r²SCAN+rVV10 gives a free-standing (101) film of 8 cation layers cut from polar orthorhombic (Pca21) ZrO2 (polar axis c, with 1 H2O taken up on each face and 1 × (H⁺ taken off on the positive face and H⁺ added on the negative face) per 37 Å² cell) (remark: the same calculation in HSE06 missed its lab check; sensitive to the arrangement of H; the k-mesh can miss a band edge) an E_vac − E_VBM(bulk) at the positive polar surface of 6.23 eV and an ionisation energy I from bulk Ev at the surface with negative bound charge of 6.67 eV.